Simulation summary

We ran DFT-LDA on Heusler TiCo2Al (space group Fm-3m) and found that its average volume per atom is 11.6 A^3/atom.